DFT results

r2SCAN run on Pd6PtCu (space group P4/mmm) finished: n(Pd 4d) per atom summed over filled states = 9.3, centroid of the occupied Pd 4d PDOS (EF = 0) = -2.67 eV, n(Pt 5d) per atom summed over filled states = 9.0, centroid of the occupied Pt 5d PDOS (EF = 0) = -2.98 eV, n(Cu 3d) per atom summed over filled states = 9.8, centroid of the occupied Cu 3d PDOS (EF = 0) = -1.98 eV
r2SCAN run on lithium indium molybdate (space group P21/c) finished: n(In 5s) per atom summed over filled states = 0.5, In 5s-band center vs. VBM (occupied states) = -5.15 eV, n(In 5p) per atom summed over filled states = 0.7, In 5p-band center vs. VBM (occupied states) = -3.49 eV, n(Mo 4d) per atom summed over filled states = 3.4, Mo 4d-band center vs. VBM (occupied states) = -3.37 eV
r2SCAN run on BiPdIrO6 (space group P42nm) finished: n(Bi 6s) per atom summed over filled states = 1.4, centroid of the occupied Bi 6s PDOS (EF = 0) = -9.20 eV, n(Bi 6p) per atom summed over filled states = 1.1, centroid of the occupied Bi 6p PDOS (EF = 0) = -5.63 eV, n(Pd 4d) per atom summed over filled states = 8.1, centroid of the occupied Pd 4d PDOS (EF = 0) = -3.89 eV
r2SCAN run on VMnGe (space group Pnma) finished: n(Ge 4p) per atom summed over filled states = 3.4, centroid of the occupied Ge 4p PDOS (EF = 0) = -3.77 eV
r2SCAN+U run on Rb2GaNpBr6 (space group P21/c) finished: n(Np 5f) per atom summed over filled states = 4.2, Np 5f-band center vs. VBM (occupied states) = -0.50 eV, n(Br 4p) per atom summed over filled states = 5.5, Br 4p-band center vs. VBM (occupied states) = -2.54 eV
r2SCAN run on Fe5Ni4 (space group I4/mmm) finished: n(Fe 3d) per atom summed over filled states = 6.7, centroid of the occupied Fe 3d PDOS (EF = 0) = -2.96 eV, n(Ni 3d) per atom summed over filled states = 8.8, centroid of the occupied Ni 3d PDOS (EF = 0) = -2.38 eV
r2SCAN+rVV10 run on AgGa2Se4 (space group P-42m) finished: n(Ag 4d) per atom summed over filled states = 9.7, centroid of the occupied Ag 4d PDOS (EF = 0) = -3.67 eV, n(Ga 4s) per atom summed over filled states = 1.0, centroid of the occupied Ga 4s PDOS (EF = 0) = -7.37 eV, n(Ga 4p) per atom summed over filled states = 1.7, n(Se 4p) per atom summed over filled states = 4.5
r2SCAN run on Ca2InBiN (space group P4/mmm) finished: n(Bi 6p) per atom summed over filled states = 4.3, centroid of the occupied Bi 6p PDOS (EF = 0) = -2.50 eV, n(N 2p) per atom summed over filled states = 4.5, centroid of the occupied N 2p PDOS (EF = 0) = -2.93 eV
r2SCAN run on Ti2MoNi9 (space group P4/mmm) finished: n(Ti 3d) per atom summed over filled states = 2.9, centroid of the occupied Ti 3d PDOS (EF = 0) = -3.26 eV, n(Mo 4d) per atom summed over filled states = 5.4, centroid of the occupied Mo 4d PDOS (EF = 0) = -3.47 eV, n(Ni 3d) per atom summed over filled states = 8.8, centroid of the occupied Ni 3d PDOS (EF = 0) = -2.65 eV
r2SCAN run on Hf3TiZn12 (space group P4/mmm) finished: n(Hf 5d) per atom summed over filled states = 4.1, centroid of the occupied Hf 5d PDOS (EF = 0) = -1.83 eV, n(Ti 3d) per atom summed over filled states = 3.4, centroid of the occupied Ti 3d PDOS (EF = 0) = -1.24 eV, n(Zn 3d) per atom summed over filled states = 9.9, centroid of the occupied Zn 3d PDOS (EF = 0) = -7.21 eV
r2SCAN run on La3ZnGa2 (space group P4/mmm) finished: n(Ga 4s) per atom summed over filled states = 1.2, centroid of the occupied Ga 4s PDOS (EF = 0) = -5.82 eV, n(Ga 4p) per atom summed over filled states = 1.9, centroid of the occupied Ga 4p PDOS (EF = 0) = -1.33 eV
r2SCAN run on AgZn(SeO4)2 (space group C2/m) finished: n(Ag 4d) per atom summed over filled states = 9.4, Ag 4d-band center vs. VBM (occupied states) = -2.66 eV, n(Zn 3d) per atom summed over filled states = 9.9, Zn 3d-band center vs. VBM (occupied states) = -4.36 eV, n(Se 4p) per atom summed over filled states = 1.4, Se 4p-band center vs. VBM (occupied states) = -6.09 eV
r2SCAN run on CePdGa (space group Pnma) finished: n(Ce 5d) per atom summed over filled states = 2.2, centroid of the occupied Ce 5d PDOS (EF = 0) = -2.48 eV, n(Ce 4f) per atom summed over filled states = 1.2, centroid of the occupied Ce 4f PDOS (EF = 0) = -0.33 eV, n(Pd 4d) per atom summed over filled states = 9.2, centroid of the occupied Pd 4d PDOS (EF = 0) = -3.55 eV
r2SCAN run on Zr8O3N (space group C2/m) finished: n(Zr 4d) per atom summed over filled states = 2.8, centroid of the occupied Zr 4d PDOS (EF = 0) = -1.90 eV, n(O 2p) per atom summed over filled states = 4.9, centroid of the occupied O 2p PDOS (EF = 0) = -6.97 eV, n(N 2p) per atom summed over filled states = 4.1, centroid of the occupied N 2p PDOS (EF = 0) = -5.14 eV
r2SCAN+rVV10 run on C10H8O4 (space group P-1) finished: n(C 2p) per atom summed over filled states = 2.5, C 2p-band center vs. VBM (occupied states) = -5.61 eV, n(H 1s) per atom summed over filled states = 0.6, H 1s-band center vs. VBM (occupied states) = -6.40 eV, n(O 2p) per atom summed over filled states = 4.4, O 2p-band center vs. VBM (occupied states) = -5.15 eV
r2SCAN+rVV10 run on IrF6 (space group Pnma) finished: n(Ir 5d) per atom summed over filled states = 5.7, Ir 5d-band center vs. VBM (occupied states) = -5.12 eV, n(F 2p) per atom summed over filled states = 5.4, F 2p-band center vs. VBM (occupied states) = -3.05 eV
r2SCAN+rVV10 run on C8H4N2 (space group Pmn21) finished: n(C 2p) per atom summed over filled states = 2.7, C 2p-band center vs. VBM (occupied states) = -4.23 eV, n(H 1s) per atom summed over filled states = 0.7, H 1s-band center vs. VBM (occupied states) = -5.06 eV, n(N 2p) per atom summed over filled states = 3.5, N 2p-band center vs. VBM (occupied states) = -2.62 eV
r2SCAN run on LaSc5Ag4 (space group P4/mmm) finished: n(La 5d) per atom summed over filled states = 2.7, centroid of the occupied La 5d PDOS (EF = 0) = -0.94 eV, n(La 4f) per atom summed over filled states = 0.1, centroid of the occupied La 4f PDOS (EF = 0) = -0.50 eV, n(Sc 3d) per atom summed over filled states = 1.8, centroid of the occupied Sc 3d PDOS (EF = 0) = -1.51 eV
r2SCAN run on TiSnO4 (space group I-4m2) finished: n(O 2p) per atom summed over filled states = 5.0, O 2p-band center vs. VBM (occupied states) = -2.29 eV
r2SCAN run on Rh5AuGa4 (space group P4/mmm) finished: n(Ga 4p) per atom summed over filled states = 2.0, centroid of the occupied Ga 4p PDOS (EF = 0) = -4.60 eV
r2SCAN+U run on Ag(VO)2(PO4)2 (space group P21/c) finished: n(O 2p) per atom summed over filled states = 4.9, O 2p-band center vs. VBM (occupied states) = -4.33 eV
r2SCAN run on Hf2Al3Si2 (space group C2/m) finished: n(Hf 5d) per atom summed over filled states = 3.4, centroid of the occupied Hf 5d PDOS (EF = 0) = -3.07 eV, n(Al 3p) per atom summed over filled states = 2.1, centroid of the occupied Al 3p PDOS (EF = 0) = -4.85 eV, n(Si 3p) per atom summed over filled states = 2.9, centroid of the occupied Si 3p PDOS (EF = 0) = -4.78 eV
r2SCAN run on Rh3Sn (space group I4/mmm) finished: n(Rh 4d) per atom summed over filled states = 8.3, centroid of the occupied Rh 4d PDOS (EF = 0) = -2.67 eV, n(Sn 5s) per atom summed over filled states = 1.3, centroid of the occupied Sn 5s PDOS (EF = 0) = -8.59 eV, n(Sn 5p) per atom summed over filled states = 2.6, centroid of the occupied Sn 5p PDOS (EF = 0) = -4.39 eV
r2SCAN run on La2Ni2Cu3 (space group C2/m) finished: n(Cu 3d) per atom summed over filled states = 9.7, centroid of the occupied Cu 3d PDOS (EF = 0) = -3.09 eV
r2SCAN+rVV10 run on AgAl4Te7 (space group Pmn21) finished: n(Ag 4d) per atom summed over filled states = 9.9, centroid of the occupied Ag 4d PDOS (EF = 0) = -3.64 eV, n(Al 3p) per atom summed over filled states = 1.8, n(Te 5s) per atom summed over filled states = 1.7, centroid of the occupied Te 5s PDOS (EF = 0) = -10.97 eV, n(Te 5p) per atom summed over filled states = 4.4
r2SCAN+U run on RbNpSbO6 (space group Imma) finished: n(Rb 4p) per atom summed over filled states = 6.0, Rb 4p-band center vs. VBM (occupied states) = -9.27 eV, n(Np 6d) per atom summed over filled states = 1.7, Np 6d-band center vs. VBM (occupied states) = -3.36 eV, n(Np 5f) per atom summed over filled states = 3.5, Np 5f-band center vs. VBM (occupied states) = -1.59 eV
r2SCAN+U run on Gd2V2O7 (space group C2) finished: n(Gd 5d) per atom summed over filled states = 1.1, Gd 5d-band center vs. VBM (occupied states) = -5.01 eV, n(Gd 4f) per atom summed over filled states = 7.1, Gd 4f-band center vs. VBM (occupied states) = -4.42 eV, n(V 3d) per atom summed over filled states = 3.0, V 3d-band center vs. VBM (occupied states) = -4.27 eV
r2SCAN+rVV10 run on In4AtBr3 (space group Cmmm) finished: n(In 5s) per atom summed over filled states = 1.9, In 5s-band center vs. VBM (occupied states) = -3.50 eV, n(In 5p) per atom summed over filled states = 0.9, n(At 6p) per atom summed over filled states = 5.1, At 6p-band center vs. VBM (occupied states) = -2.87 eV, n(Br 4p) per atom summed over filled states = 5.3
r2SCAN run on Ba6Au2N (space group P21/c) finished: n(Ba 5p) per atom summed over filled states = 6.0, centroid of the occupied Ba 5p PDOS (EF = 0) = -14.27 eV, n(Au 5d) per atom summed over filled states = 9.8, centroid of the occupied Au 5d PDOS (EF = 0) = -4.50 eV, n(N 2p) per atom summed over filled states = 4.8, centroid of the occupied N 2p PDOS (EF = 0) = -2.08 eV
r2SCAN run on La6AuSn2 (space group P-62m) finished: n(La 5d) per atom summed over filled states = 2.2, centroid of the occupied La 5d PDOS (EF = 0) = -1.32 eV, n(La 4f) per atom summed over filled states = 0.1, centroid of the occupied La 4f PDOS (EF = 0) = -1.02 eV, n(Au 5d) per atom summed over filled states = 9.4, centroid of the occupied Au 5d PDOS (EF = 0) = -4.89 eV
r2SCAN run on Sc3SnS6 (space group R-3) finished: n(Sc 3d) per atom summed over filled states = 1.6, n(Sn 5s) per atom summed over filled states = 1.5, Sn 5s-band center vs. VBM (occupied states) = -6.82 eV, n(Sn 5p) per atom summed over filled states = 1.8, n(S 3p) per atom summed over filled states = 4.8, S 3p-band center vs. VBM (occupied states) = -3.35 eV
r2SCAN run on CuZr4Se8 (space group F-43m) finished: n(Cu 3d) per atom summed over filled states = 9.7, centroid of the occupied Cu 3d PDOS (EF = 0) = -2.45 eV, n(Zr 4d) per atom summed over filled states = 2.7, n(Se 4p) per atom summed over filled states = 4.6, centroid of the occupied Se 4p PDOS (EF = 0) = -3.66 eV